Simulation summary

compound  system  method  remark  hopping barrier to a neighbouring vacant Zr site [eV]
substitutional Ir on the Zr site in amorphous ZrB2  averaged over sites  RPBE on r2SCAN geometries  not checked against measurements; a learned potential made the glass; some hops don't start from their lowest state; sites were chosen for an easy hop of the host's atom  1.32
substitutional Rh on the Zr site in amorphous ZrB2  averaged over sites  r²SCAN  not checked against measurements; a learned potential made the glass; sites were chosen for an easy hop of the host's atom  1.25